Compound & System & Theory & Remark & Result \\
\hline
H₂O(ads) → OH(ads) + H(ads) on the Ir(100) surface & - & harmonic transition-state theory on optB88-vdW//rev-vdW-DF2 & the same calculation in rev-vdW-DF2 missed its lab check on barriers & log10 of the forward rate constant in s⁻¹ (200 °C) 6.0; log10 of the forward rate constant in s⁻¹ (300 °C) 7.0; log10 of the forward rate constant in s⁻¹ (400 °C) 7.7; log10 of the backward rate constant in s⁻¹ (300 °C, per site at unit coverages) 3.8; log10 of the reaction probability per collision from the gas (300 °C) -3.4 \\
the reaction Ru(chd)(CO)3* → Ru(chd)(CO)2* + CO* on Ru(0001) precovered with 3.8 CO per nm² & 1.59 nm² cell, chd: 1,3-cyclohexadiene & harmonic transition-state theory on RPBE//rev-vdW-DF2 & may be too fast, as any rise to the separated fragments isn't counted & log10 of the forward rate constant in s⁻¹ (200 °C) 12.9; log10 of the forward rate constant in s⁻¹ (300 °C) 13.1; log10 of the forward rate constant in s⁻¹ (400 °C) 13.1; log10 of the reaction probability per collision from the gas (300 °C, if the layer doesn't block it) -0.9 \\
Rh(CH₂CHCH₂)(CO)₂* dissociation into Rh(CH₂CHCH₂)(CO)* and CO* on Rh(211) with 1.9 preadsorbed CH₂CHCH₂ per nm² & cell cross-section 1.07 nm^2 & harmonic transition-state theory on rev-vdW-DF2 & this method missed its lab check on clean surfaces' barriers; the layer rearranges into a higher form than its reference, and a lower one may exist; may be too fast, as any rise to the separated fragments isn't counted & log10 of the forward rate constant in s⁻¹ (200 °C) 10.9; log10 of the forward rate constant in s⁻¹ (300 °C) 11.3; log10 of the forward rate constant in s⁻¹ (400 °C) 11.6; log10 of the reaction probability per collision from the gas (300 °C, if the layer doesn't block it) 0.0 \\
the reaction Ru(C2H5)Cl3* + H* → RuCl3* + C2H6* on Al/Ru-terminated RuAl(110) & - & harmonic transition-state theory on optB88-vdW//rev-vdW-DF2 & the same calculation in rev-vdW-DF2 missed its lab check on barriers; the saddle is only one stage's, and another may be higher; DFT didn't follow the whole path & log10 of the forward rate constant in s⁻¹ (200 °C, per site at unit coverages) 4.7; log10 of the forward rate constant in s⁻¹ (300 °C, per site at unit coverages) 6.3; log10 of the forward rate constant in s⁻¹ (400 °C, per site at unit coverages) 7.4; log10 of the backward rate constant in s⁻¹ (300 °C, per site at unit coverages) 9.7 \\
reaction AlH(N(CH3)2)* → Al(N(CH3)2)* + H* on Al-terminated D023-ZrAl3(110) & - & harmonic transition-state theory on optB88-vdW//rev-vdW-DF2 & the same calculation in rev-vdW-DF2 missed its lab check on barriers & log10 of the forward rate constant in s⁻¹ (200 °C) 6.2; log10 of the forward rate constant in s⁻¹ (300 °C) 7.4; log10 of the forward rate constant in s⁻¹ (400 °C) 8.3; log10 of the backward rate constant in s⁻¹ (300 °C, per site at unit coverages) 10.8 \\
reaction AlH3(N(CH3)3)* → AlH2(N(CH3)3)* + H* on Al/Ni-terminated NiAl(110) precovered with 3.7 (Cp) per nm² & cell cross-section 1.64 nm^2 & harmonic transition-state theory on rev-vdW-DF2 & this method missed its lab check on clean surfaces' barriers; the layer rearranges into a higher form than its reference, and a lower one may exist; may be too fast, as any rise to the separated fragments isn't counted & log10 of the forward rate constant in s⁻¹ (200 °C) 12.4; log10 of the forward rate constant in s⁻¹ (300 °C) 12.5; log10 of the forward rate constant in s⁻¹ (400 °C) 12.6; log10 of the reaction probability per collision from the gas (300 °C, if the layer doesn't block it) 0.0 \\
reaction Mo(CH2CHCH2)Cp(CO)2* → Mo(cyclo[CCHCHCHCH])(CH2CHCH2)(CO)2* + H* on Mo(321) precovered with 1.8 (Cp) per nm² & cell cross-section 1.67 nm^2 & harmonic transition-state theory on rev-vdW-DF2 & this method missed its lab check on clean surfaces' barriers; an adsorbate's ring lies on the surface, and has nearly left its metal; it may split as it lands; may be too fast, as any rise to the separated fragments isn't counted & log10 of the forward rate constant in s⁻¹ (200 °C) 4.6; log10 of the forward rate constant in s⁻¹ (300 °C) 6.1; log10 of the forward rate constant in s⁻¹ (400 °C) 7.1 \\
Ni(CH₂CHCH₂)₂* → Ni(CH₂CHCH₂)(CH₂CCH₂)* + H* on δ-Ni₂Si(100) (axes b < a < c), Ni termination, 22.9 Ni per nm² precoverage & cell cross-section 1.05 nm^2 & harmonic transition-state theory on rev-vdW-DF2 & this method missed its lab check on clean surfaces' barriers; close to its periodic image, so may depend on the cell's size; an adsorbed state may be short-lived; the program warned about an electronic state; only an estimate, as no saddle converged; may be too fast, as any rise to the separated fragments isn't counted & log10 of the forward rate constant in s⁻¹ (200 °C) 4.7; log10 of the forward rate constant in s⁻¹ (300 °C) 6.1; log10 of the forward rate constant in s⁻¹ (400 °C) 7.1 \\
CC(O)CC(CF₃)O(ads) → CCCC(CF₃)O(ads) + O(ads) on Al/Cu-terminated θ-CuAl₂(101) & - & harmonic transition-state theory on r2SCAN+rVV10//rev-vdW-DF2 & the same calculation in rev-vdW-DF2 missed its lab check on barriers; the surface itself rearranges & log10 of the forward rate constant in s⁻¹ (200 °C) 1.5; log10 of the forward rate constant in s⁻¹ (300 °C) 3.6; log10 of the forward rate constant in s⁻¹ (400 °C) 5.1; log10 of the backward rate constant in s⁻¹ (300 °C, per site at unit coverages) -5.6 \\